DFT results

Formula; Symmetry; Case; Method; Result
orthorhombic GaTi2; Cmcm; +1.5% [001]/[100] shear strain; r²SCAN; "mean nearest-neighbor separation 2.724 angstrom; shortest Ti–neighbor distance in the first coordination shell 2.705 angstrom; maximum distance from Ti to its first-shell neighbors 3.034 angstrom"
hexagonal niobium disulphide; P63/mmc; -3% strain along [11-20], no Poisson relaxation; r2SCAN+D3(BJ); "mean nearest-neighbor separation 2.456 angstrom; shortest S–neighbor distance in the first coordination shell 2.454 angstrom; maximum distance from S to its first-shell neighbors 2.473 angstrom"
trigonal In2Pb2S3Po2; P-3m1; +2.4% (0001) biaxial strain, out-of-plane dimension fixed; r2SCAN+rVV10; "mean nearest-neighbor separation 2.965 angstrom; shortest Po–neighbor distance in the first coordination shell 2.934 angstrom; maximum distance from Po to its first-shell neighbors 2.934 angstrom"
orthorhombic Mn2CaO3; Cmmm; using the CaCu2O3 cell parameters; r²SCAN; "mean nearest-neighbor separation 1.991 angstrom; Mn-site bond length averaged over the 4 nearest neighbours 1.923 angstrom"
rhombohedral Sn3MgS4; R-3m; using the MgPb3S4 cell parameters; r²SCAN; "mean nearest-neighbor separation 2.867 angstrom; Sn-site bond length averaged over the 6 nearest neighbours 2.952 angstrom"
orthorhombic Sn2ZnSr; Cmcm; using the SrAuSn2 cell parameters; r²SCAN; "mean nearest-neighbor separation 2.917 angstrom; Zn-site bond length averaged over the 5 nearest neighbours 2.780 angstrom"
monoclinic Ca3BaGe4O12; Pm; -3.6% (100) biaxial strain, out-of-plane dimension fixed; GGA-PBEsol; "mean nearest-neighbor separation 1.959 angstrom; shortest Ca–neighbor distance in the first coordination shell 2.306 angstrom; maximum distance from Ca to its first-shell neighbors 2.614 angstrom"
monoclinic copper aluminium diselenide; Cm; using the CuAlS2 cell parameters; r²SCAN; "mean nearest-neighbor separation 2.251 angstrom; Se-site bond length averaged over the 4 nearest neighbours 2.298 angstrom"
rhombohedral Mo2NbTiO6; R3; using the TiVMo2O6 cell parameters; r²SCAN; "mean nearest-neighbor separation 1.991 angstrom; Nb-site bond length averaged over the 6 nearest neighbours 2.115 angstrom"
orthorhombic In5Ag8Ni; Amm2; -1.5% (001) biaxial strain, out-of-plane dimension fixed; r²SCAN; "mean nearest-neighbor separation 2.826 angstrom; shortest Ni–neighbor distance in the first coordination shell 2.841 angstrom; maximum distance from Ni to its first-shell neighbors 3.063 angstrom"
monoclinic Al4Ga3InN2P6; Cm; +2.4% [100]/[010] shear strain; r²SCAN; "mean nearest-neighbor separation 2.235 angstrom; shortest Al–neighbor distance in the first coordination shell 2.312 angstrom; maximum distance from Al to its first-shell neighbors 2.372 angstrom"
monoclinic NbVO4; P21/m; +4.5% [001]/[100] shear strain; GGA-PBEsol; "mean nearest-neighbor separation 1.858 angstrom; shortest Nb–neighbor distance in the first coordination shell 1.813 angstrom; maximum distance from Nb to its first-shell neighbors 2.077 angstrom"
Hf6Bi2P; P-62m; on the lattice of Ti6Bi2P; r²SCAN; "mean nearest-neighbor separation 2.654 angstrom; average first-shell bond length around the Hf site 2.854 angstrom"
tetragonal CuAg7; P4/mmm; +2% (110) biaxial strain, out-of-plane dimension fixed; r²SCAN; "mean nearest-neighbor separation 2.837 angstrom; shortest Cu–neighbor distance in the first coordination shell 2.693 angstrom; maximum distance from Cu to its first-shell neighbors 2.942 angstrom"
monoclinic In3Ag8; C2/m; +1.2% [100]/[010] shear strain; r²SCAN; "mean nearest-neighbor separation 2.915 angstrom; shortest Ag–neighbor distance in the first coordination shell 2.904 angstrom; maximum distance from Ag to its first-shell neighbors 3.046 angstrom"
Ba2ZnS3; Pnma; +1.6% biaxial strain in the (001) plane, other dimensions held; HSE; "mean nearest-neighbor separation 2.646 angstrom; shortest S–neighbor distance in the first coordination shell 2.322 angstrom; maximum distance from S to its first-shell neighbors 2.484 angstrom"
rhombohedral CuRb4CsSb2; R-3m; +1.5% [0001]/[1-100] shear strain; HSE; "mean nearest-neighbor separation 3.285 angstrom; shortest Cu–neighbor distance in the first coordination shell 2.510 angstrom; maximum distance from Cu to its first-shell neighbors 2.510 angstrom"
rhombohedral Sn4SiGe3; R3m; +1.5% strain along [0001], no Poisson relaxation; r²SCAN; "mean nearest-neighbor separation 2.606 angstrom; shortest Si–neighbor distance in the first coordination shell 2.585 angstrom; maximum distance from Si to its first-shell neighbors 2.634 angstrom"
trigonal Al2Ni3PdHf2; P3m1; -1.5% strain along [11-20], no Poisson relaxation; r²SCAN; "mean nearest-neighbor separation 2.485 angstrom; shortest Al–neighbor distance in the first coordination shell 2.414 angstrom; maximum distance from Al to its first-shell neighbors 2.519 angstrom"
tetragonal Al2IrCo; I4/mmm; using the CoNiAl2 cell parameters; r²SCAN; "mean nearest-neighbor separation 2.461 angstrom; Ir-site bond length averaged over the 8 nearest neighbours 2.464 angstrom"
triclinic ZnLi2Br2I2; P1; +2% strain along [010], no Poisson relaxation; HSE; "mean nearest-neighbor separation 2.533 angstrom; shortest Br–neighbor distance in the first coordination shell 2.460 angstrom; maximum distance from Br to its first-shell neighbors 2.558 angstrom"
chalcopyrite AgAlS2; I-42d; +2% biaxial strain in the (100) plane, other dimensions held; HSE; "mean nearest-neighbor separation 2.365 angstrom; shortest S–neighbor distance in the first coordination shell 2.279 angstrom; maximum distance from S to its first-shell neighbors 2.620 angstrom"
HfSn3Se8; P-3m1; on the lattice of VSn3Se8; r2SCAN+D3(BJ); "mean nearest-neighbor separation 2.679 angstrom; Hf-site bond length averaged over the 6 nearest neighbours 2.675 angstrom"
monoclinic Al5Ga3As8; Cm; +2.25% strain along [001], no Poisson relaxation; r²SCAN; "mean nearest-neighbor separation 2.467 angstrom; shortest Al–neighbor distance in the first coordination shell 2.462 angstrom; maximum distance from Al to its first-shell neighbors 2.491 angstrom"